Calculated properties

## TiBi2FeO6 (space group R3), neutral Bi monovacancy (site 2 of 2), 30-atom cell, from the pure elements
TM results
remark: doubtful: it includes the strain energy of another functional's geometry
defect formation energy: 2.47 eV

## Nb4VC5(110) slab (space group C2/m), 11.8 Å film
PBEsol results
surface energy per unit area: 3.33 J m⁻²

## V2MoO6(001) slab (space group P42/mnm), 12.3 Å film
r2SCAN results
surface energy per unit area: 0.80 J m⁻²

## PtTe (space group R-3m), Ru dopant on a Pt site, 1 in 14
optB88-vdW results
remark: doubtful: it includes the strain energy of another functional's geometry
substitution energy E_sub: 1.24 eV

## Ni6In2SnSb (space group Pmm2), neutral Ni monovacancy (next to 2 In, 6 Ni, 2 Sb and 1 Sn), 30-atom cell, from the pure elements
PET-OMat-S (machine-learned potential) results
defect formation energy: -0.27 eV

## hexagonal close-packed Sn(11-20) slab, 10.1 Å film
PET-MAD-S 1.6 (machine-learned potential) results
surface energy per unit area: 0.26 J m⁻²
experiment: Sn (I41/amd): mean surface energy 0.685 J/m² (solid-vapour, at the melting point)

## Cd2HfTiO6 (space group R3)
MACE-MPA-0 (machine-learned potential) results
volume: 12.9 Å3/atom

## Sc12GaAl3 (space group P4/mmm), Mn dopant on a Sc site (site 3 of 5), 1 in 24
LDA results
density of states N(E) averaged over approximately E_F ± 0.4 eV: 1.247 states/eV per atom
degree of spin polarisation around E_F: -3.56 %
total magnetic moment per cell: 1.188 Bohr magnetons
largest local magnetic moment (spin contribution): 2.278 Bohr magnetons

## Rb2K2Zn2SiGe (space group Amm2)
SevenNet-0+D3(BJ) (machine-learned potential) results
v_t (polycrystal): 1.457 km s⁻¹
θ_D^el: 154.1 K

## HgSnSe(11-20) slab (space group P3m1), 8.3 Å film
HSE06 results
mean distance to the closest neighbouring atom: 2.804 Å
height difference between the highest and lowest nuclei in the film: 9.297 Å
smallest interatomic separation: 2.642 Å

## Au5Cu4Ga2 (space group C2/m)
PET-OMat-S (machine-learned potential) results
minimum optical phonon frequency ω_min at the Γ point (imaginary modes negative): 32.03 cm-1

## CrGa2AlO6 (space group R3)
PBEsol+DMFT results
max. long-lived d moment (PM state): 2.940 Bohr magnetons
instantaneous d-shell moment (maximum over sites): 3.070 Bohr magnetons

## Cs2PbF6(11-20) slab (space group P-3m1), 6.4 Å film
PBEsol results
calculated band gap: 3.83 eV

## SrAu2Zn2 (space group P4/nmm)
PET-OMat-S (machine-learned potential) results
formation enthalpy: -0.54 eV atom⁻¹

## LaY3In2, (110) film, about 9 Å thick ({10-10} on the underlying hexagonal axes)
PBEsol results
work function Φ: 3.52 eV

## SnSSe (space group C2/c), sheet, 3 layers
HISS results
IP: 7.16 eV

## Nb2Cr3Co (space group R-3m), neutral Cr on the Co site, 24-atom cell, from the pure elements
TM results
remark: doubtful: it includes the strain energy of another functional's geometry
defect formation energy: 0.25 eV

## Sc5Pt4Zn(110) slab (space group P4/mmm), 9.4 Å film
r2SCAN results
mean distance to the closest neighbouring atom: 2.743 Å
height difference between the highest and lowest nuclei in the film: 7.164 Å
smallest interatomic separation: 2.647 Å

## InGa2Y3N6 (space group Amm2)
r2SCAN results
D_calc: 5.600 g/cm3
mean distance to the closest neighbouring atom: 2.161 Å
cell parameter a: 4.753 Å
lattice constant b: 3.802 Å
c-axis lattice parameter: 19.86 Å
mean Y–neighbor distance (5 nearest neighbors): 2.272 Å

## MoNi2Si3 (space group R3m), As dopant on a Si site (site 2 of 3), 1 in 12
r2SCAN results
substitution energy E_sub: 0.74 eV

## MnRuSe2 (space group P-4m2), sheet, 3 layers
rVV10 results
work function Φ: 4.37 eV

## Li2HgSiSe4 (space group I-42m), (100) surface, 14.3 Å film
r²SCAN+rVV10 results
IP: 5.19 eV

## AgCu4Al3 (space group Pmma), neutral B interstitial, 32-atom cell, from the pure elements
MACE-MPA-0 (machine-learned potential) results
defect formation energy: 2.18 eV

## InGaSe2 (space group P3m1), atomically thin sheet, 2 layers
rev-vdW-DF2 results
electron affinity: 4.93 eV